Computed values

Q: What does r²SCAN give for the 197Au Mössbauer spectrum of CeAuSiH (space group P$\bar{3}$m1, trigonal)?
A: The Mössbauer quadrupole splitting of gold is 3.47 mm/s, the electric field gradient V$_{zz}$ at Au is 32.7 ×10²¹ V/m² and the quadrupole asymmetry parameter for gold is 0.01.

Q: What does r²SCAN give for the 193Ir Mössbauer spectrum of MgIrB (space group P-6m2)?
A: The Mössbauer quadrupole splitting of iridium is -1.53 mm/s, the electric field gradient V$_{zz}$ at Ir is -9.92 ×10²¹ V/m² and the quadrupole asymmetry parameter for iridium is 0.00.

Q: What does r²SCAN give for the 197Au Mössbauer spectrum of Ba$_{4}$NiAu (space group C2/c, monoclinic)?
A: The Mössbauer quadrupole splitting of gold is 0.77 mm/s, the electric field gradient V$_{zz}$ at Au is 7.03 ×10²¹ V/m² and the quadrupole asymmetry parameter for gold is 0.44.

Task: estimate the r²SCAN result for the 193Ir Mössbauer spectrum of Cr$_{2}$FeIr (space group Immm, orthorhombic).
Answer: Mössbauer quadrupole splitting of iridium 0.87 mm/s, electric field gradient V$_{zz}$ at Ir 5.19 ×10²¹ V/m² and quadrupole asymmetry parameter for iridium 0.74

Q: What does r²SCAN give for the 193Ir Mössbauer spectrum of SmIrSb (space group Pnma, orthorhombic)?
A: The Mössbauer quadrupole splitting of iridium is 1.55 mm/s, the electric field gradient V$_{zz}$ at Ir is 9.63 ×10²¹ V/m² and the quadrupole asymmetry parameter for iridium is 0.53.

Task: estimate the r²SCAN result for the 193Ir Mössbauer spectrum of IrV$_{2}$S$_{4}$ (space group C2/m, monoclinic).
Answer: Mössbauer quadrupole splitting of iridium 1.48 mm/s, electric field gradient V$_{zz}$ at Ir 8.77 ×10²¹ V/m² and quadrupole asymmetry parameter for iridium 0.75

Q: What does r²SCAN give for the 193Ir Mössbauer spectrum of Fe$_{3}$Co$_{4}$Ir (space group P4/mmm, tetragonal)?
A: The Mössbauer quadrupole splitting of iridium is 0.31 mm/s, the electric field gradient V$_{zz}$ at Ir is 1.99 ×10²¹ V/m² and the quadrupole asymmetry parameter for iridium is 0.00.

Task: estimate the r²SCAN result for the 197Au Mössbauer spectrum of La$_{2}$Ni$_{4}$AuGe$_{3}$ (space group P$\bar{4}$m2, tetragonal).
Answer: Mössbauer quadrupole splitting of gold 1.63 mm/s, electric field gradient V$_{zz}$ at Au 15.4 ×10²¹ V/m² and quadrupole asymmetry parameter for gold 0.00

Q: What does r²SCAN give for the 193Ir Mössbauer spectrum of Y$_{2}$IrInC (space group P4/mmm, tetragonal)?
A: The Mössbauer quadrupole splitting of iridium is -8.45 mm/s, the electric field gradient V$_{zz}$ at Ir is -54.8 ×10²¹ V/m² and the quadrupole asymmetry parameter for iridium is 0.00.

Task: estimate the r²SCAN result for the 197Au Mössbauer spectrum of Na$_{3}$AuGe$_{4}$ (space group Pmmn, orthorhombic).
Answer: Mössbauer quadrupole splitting of gold -4.00 mm/s, electric field gradient V$_{zz}$ at Au -35.4 ×10²¹ V/m² and quadrupole asymmetry parameter for gold 0.64

Task: estimate the r²SCAN result for the 193Ir Mössbauer spectrum of Sr2NiIr2 (space group Immm).
Answer: Mössbauer quadrupole splitting of iridium -1.59 mm/s, electric field gradient V$_{zz}$ at Ir -10.1 ×10²¹ V/m² and quadrupole asymmetry parameter for iridium 0.32

Q: What does r²SCAN give for the 193Ir Mössbauer spectrum of NiIr$_{2}$Ga$_{3}$ (space group P4/mmm, tetragonal)?
A: The Mössbauer quadrupole splitting of iridium is 0.88 mm/s, the electric field gradient V$_{zz}$ at Ir is 5.73 ×10²¹ V/m² and the quadrupole asymmetry parameter for iridium is 0.00.

Task: estimate the r²SCAN result for the 197Au Mössbauer spectrum of Sr6PdAu (space group R-3).
Answer: Mössbauer quadrupole splitting of gold 0.36 mm/s, electric field gradient V$_{zz}$ at Au 3.36 ×10²¹ V/m² and quadrupole asymmetry parameter for gold 0.00

Task: estimate the r²SCAN result for the 193Ir Mössbauer spectrum of Y3Sc3IrGe2 (space group Amm2).
Answer: Mössbauer quadrupole splitting of iridium 1.12 mm/s, electric field gradient V$_{zz}$ at Ir 7.15 ×10²¹ V/m² and quadrupole asymmetry parameter for iridium 0.35

Task: estimate the r²SCAN result for the 193Ir Mössbauer spectrum of Y$_{2}$IrGa (space group P2$_{1}$/m, monoclinic).
Answer: Mössbauer quadrupole splitting of iridium 4.37 mm/s, electric field gradient V$_{zz}$ at Ir 28.3 ×10²¹ V/m² and quadrupole asymmetry parameter for iridium 0.11

Task: estimate the r²SCAN result for the 193Ir Mössbauer spectrum of RbFeIrO6 (space group C2).
Answer: Mössbauer quadrupole splitting of iridium -3.83 mm/s, electric field gradient V$_{zz}$ at Ir -22.0 ×10²¹ V/m² and quadrupole asymmetry parameter for iridium 0.90

Task: estimate the r2SCAN+rVV10 result for the 193Ir Mössbauer spectrum of Ir$_{3}$AuBi$_{8}$ (space group R$\bar{3}$, rhombohedral).
Answer: Mössbauer quadrupole splitting of iridium 1.06 mm/s, electric field gradient V$_{zz}$ at Ir 5.95 ×10²¹ V/m² and quadrupole asymmetry parameter for iridium 0.99

Q: What does r²SCAN give for the 197Au Mössbauer spectrum of Mg$_{3}$Pt$_{2}$AuGa$_{3}$ (space group P$\bar{6}$2m, hexagonal)?
A: The Mössbauer quadrupole splitting of gold is 2.56 mm/s, the electric field gradient V$_{zz}$ at Au is 24.1 ×10²¹ V/m² and the quadrupole asymmetry parameter for gold is 0.00.

Task: estimate the r2SCAN+rVV10 result for the 197Au Mössbauer spectrum of BaAu$_{2}$Te$_{2}$S$_{6}$ (space group P$\bar{1}$, triclinic).
Answer: Mössbauer quadrupole splitting of gold -5.44 mm/s, electric field gradient V$_{zz}$ at Au -51.0 ×10²¹ V/m² and quadrupole asymmetry parameter for gold 0.16

Q: What does r²SCAN give for the 193Ir Mössbauer spectrum of CoIrGaAl (space group P4mm, tetragonal)?
A: The Mössbauer quadrupole splitting of iridium is -0.38 mm/s, the electric field gradient V$_{zz}$ at Ir is -2.44 ×10²¹ V/m² and the quadrupole asymmetry parameter for iridium is 0.00.

Q: What does r²SCAN give for the 193Ir Mössbauer spectrum of La$_{2}$IrPt$_{3}$Ge$_{4}$ (space group P$\bar{4}$m2, tetragonal)?
A: The Mössbauer quadrupole splitting of iridium is -2.01 mm/s, the electric field gradient V$_{zz}$ at Ir is -13.0 ×10²¹ V/m² and the quadrupole asymmetry parameter for iridium is 0.00.

Task: estimate the r²SCAN result for the 193Ir Mössbauer spectrum of Hf$_{4}$IrCu$_{3}$ (space group Pmmm, orthorhombic).
Answer: Mössbauer quadrupole splitting of iridium 1.88 mm/s, electric field gradient V$_{zz}$ at Ir 12.1 ×10²¹ V/m² and quadrupole asymmetry parameter for iridium 0.15

Task: estimate the r²SCAN result for the 197Au Mössbauer spectrum of Ba$_{3}$AuSi$_{2}$ (space group P2$_{1}$/c, monoclinic).
Answer: Mössbauer quadrupole splitting of gold -5.37 mm/s, electric field gradient V$_{zz}$ at Au -49.0 ×10²¹ V/m² and quadrupole asymmetry parameter for gold 0.46

Task: estimate the r²SCAN result for the 197Au Mössbauer spectrum of CaAu (space group Pnma).
Answer: Mössbauer quadrupole splitting of gold 1.49 mm/s, electric field gradient V$_{zz}$ at Au 13.2 ×10²¹ V/m² and quadrupole asymmetry parameter for gold 0.63

Task: estimate the r²SCAN result for the 193Ir Mössbauer spectrum of Tm$_{3}$Ir (space group Pnma, orthorhombic).
Answer: Mössbauer quadrupole splitting of iridium 2.99 mm/s, electric field gradient V$_{zz}$ at Ir 19.3 ×10²¹ V/m² and quadrupole asymmetry parameter for iridium 0.21

Task: estimate the r2SCAN+rVV10 result for the 193Ir Mössbauer spectrum of Pd$_{2}$IrTe$_{6}$ (space group C2/m, monoclinic).
Answer: Mössbauer quadrupole splitting of iridium 2.08 mm/s, electric field gradient V$_{zz}$ at Ir 13.5 ×10²¹ V/m² and quadrupole asymmetry parameter for iridium 0.11

Q: What does r²SCAN give for the Mössbauer signal from 193Ir nuclei in Al2IrNiCo2Mn2 (space group #115)?
A: The Mössbauer quadrupole splitting of iridium is 0.01 mm/s.

Task: estimate the r²SCAN result for the 193Ir Mössbauer spectrum of MgIr2In2 (space group Immm).
Answer: Mössbauer quadrupole splitting of iridium -4.29 mm/s, electric field gradient V$_{zz}$ at Ir -27.6 ×10²¹ V/m² and quadrupole asymmetry parameter for iridium 0.22

Task: estimate the r²SCAN result for the 193Ir Mössbauer spectrum of LaIrSe3 (space group Pnma).
Answer: Mössbauer quadrupole splitting of iridium 1.47 mm/s, electric field gradient V$_{zz}$ at Ir 8.99 ×10²¹ V/m² and quadrupole asymmetry parameter for iridium 0.62

Q: What does r2SCAN+rVV10 give for the 197Au Mössbauer spectrum of TlAuCl$_{5}$ (space group P$\bar{1}$, triclinic)?
A: The Mössbauer quadrupole splitting of gold is 0.55 mm/s, the electric field gradient V$_{zz}$ at Au is 5.13 ×10²¹ V/m² and the quadrupole asymmetry parameter for gold is 0.30.

Task: estimate the r²SCAN result for the 193Ir Mössbauer spectrum of MgIr$_{4}$Zn$_{2}$Sn (space group P4/mmm, tetragonal).
Answer: Mössbauer quadrupole splitting of iridium 0.45 mm/s, electric field gradient V$_{zz}$ at Ir 2.83 ×10²¹ V/m² and quadrupole asymmetry parameter for iridium 0.39

Q: What does r²SCAN give for the 197Au Mössbauer spectrum of CoAu$_{2}$Sn$_{6}$ (space group P2$_{1}$/c, monoclinic)?
A: The Mössbauer quadrupole splitting of gold is 1.06 mm/s and the electric field gradient V$_{zz}$ at Au is 9.06 ×10²¹ V/m².